Computed values

[DFT (r2SCAN)] Fe2Al3Si in No. 227: net spin moment = 0.00 μB/atom
[r²SCAN+U] Ag2CoF4 in No. 61: net spin moment = 0.00 μB/atom